| Compound | Space group | System | Functional | Remark | Surface formation energy [J/m^2] | experimental value |
|---|---|---|---|---|---|---|
| Co | Fm-3m | (111) surface, 6.1 Å film | MACE-MPA-0 (machine-learned potential) | - | 2.3 | Co (Fm-3m): mean surface energy = 2.282 J/m² (high temperature, near melting point) |
| B1 magnesium oxide (001) surface | - | 4.2 Å film | r2SCAN | doubtful: it includes the strain energy of another functional's geometry | 1.2 | surface energy = 1.2 J/m² ((001) face, extrapolated to 0 K) |
| Ta₂CN (112̄0) surface | P3m1 | 8.1 Å film | LDA | doubtful: it includes the strain energy of another functional's geometry | 2.1 | - |
| barium manganese antimonide BaMn₂Sb₂ | I4/mmm | (101) surface plane, 4.2 Å film | SevenNet-l3i5 (machine-learned potential) | not the ground state | 0.6 | - |
| Rh3Te4 | C2/m | (001) surface, 5.9 Å film | PBEsol | - | 1.2 | - |
| WTi5C6 | C2/m | (100) surface, 12.8 Å film | LDA | - | 2.1 | - |
| beta-zirconium monosilicide (001) surface | Cmcm | 13.1 Å film | PBE | doubtful: it includes the strain energy of another functional's geometry | 1.8 | - |
| ZrGe2 | Cmcm | (001) surface, 9.4 Å film | PBE | doubtful: it includes the strain energy of another functional's geometry | 1.2 | - |
| Rb₅H₄Cl (001) surface | I4/mmm | 9.3 Å film | PET-OMat-S (machine-learned potential) | - | 0.1 | - |
| O3-type sodium ferrite (112̄0) surface | - | 4.6 Å film | PBE | not the ground state | 0.7 | - |
| rock-salt potassium chloride (001) surface | - | 15.6 Å film | PBE+D3 | doubtful: it includes the strain energy of another functional's geometry | 0.2 | surface energy = 0.11 J/m² (single crystal, (001) face, 298 K, in air, cleavage) |
| zirconium molybdenum nitride ZrMoN₂ | P6̄m2 | (112̄0) surface plane, 8.9 Å film | PBEsol | - | 1.8 | - |
| InGaPAs | R3m | (11-20) surface, 8.3 Å film | PBE | - | 0.6 | - |
| InAlCO | P3m1 | (11-20) surface, 5.1 Å film | PBE | doubtful: it includes the strain energy of another functional's geometry | 1.2 | - |
| RuPt intermetallic | Pmn2₁ | (100) surface plane, 8.2 Å film | r2SCAN | - | 2.6 | - |
| rutile (titanium dioxide) | - | (110) surface plane, 13.0 Å film | SevenNet-0+D3(BJ) (machine-learned potential) | - | 0.8 | TiO2 (rutile, P42/mnm): mean surface energy = 2.2 J/m² (anhydrous surface) |
| Al₂In₃PAs₄ (010) surface | Cm | 6.3 Å film | PBE | - | 0.6 | - |
| yttrium niobate (YNbO₄) | P2₁ | (100) surface plane, 5.1 Å film | PBE | doubtful: it includes the strain energy of another functional's geometry | 0.9 | - |
| Ni₂Cu₃ intermetallic | I4/mmm | (110) surface plane, 5.3 Å film | EAM (force field) | - | 2.5 | - |
| lithium tantalum niobium oxide Li₂TaNbO₆ | R3̄ | (112̄0) surface plane, 7.8 Å film | SevenNet-l3i5 (machine-learned potential) | - | 1.1 | - |
| tellurium (Te) | P3₁21 | (0001) surface plane, 6.0 Å film | LDA | - | 0.3 | - |
| zirconium tantalum iridium silicide ZrTaIr₂Si₂ | Pmn2₁ | (100) surface plane, 3.9 Å film | PET-OMat-S (machine-learned potential) | - | 2.2 | - |
| yttrium dodecaboride (YB₁₂) | Fm3̄m | (001) surface plane, 7.5 Å film | r2SCAN | doubtful: it includes the strain energy of another functional's geometry | 3.9 | - |
| CoCuAl intermetallic | F4̄3m | (110) surface plane, 5.8 Å film | MACE-MPA-0 (machine-learned potential) | - | 1.2 | - |
| Mn₃Pt intermetallic | P6₃/mmc | (0001) surface plane, 5.9 Å film | r2SCAN | doubtful | 3.0 | - |
| In₃AsSb₂ (010) surface | Imm2 | 13.5 Å film | PET-MAD-S 1.6 (machine-learned potential) | - | 0.4 | - |
| RhCuAl₂ intermetallic | P4/mmm | (110) surface plane, 8.4 Å film | PET-OMat-S (machine-learned potential) | - | 1.3 | - |
| scandium oxide (Sc₂O₃) | P3̄m1 | (101̄1) surface plane, 10.3 Å film | SevenNet-0 (machine-learned potential) | - | 1.5 | - |
| hafnium zirconium nitride HfZr₅N₆ | C2/m | (100) surface plane, 20.7 Å film | PET-OMat-S (machine-learned potential) | - | 1.2 | - |
| δ1-molybdenum mononitride (112̄0) surface | - | 8.5 Å film | LDA | doubtful: it includes the strain energy of another functional's geometry | 2.5 | - |
| HgCdSeTe (112̄0) surface | P3m1 | 4.4 Å film | PBEsol | doubtful: it includes the strain energy of another functional's geometry | 0.3 | - |
| Fe₂Co intermetallic | Fmmm | (100) surface plane, 7.0 Å film | SevenNet-0 (machine-learned potential) | - | 2.1 | - |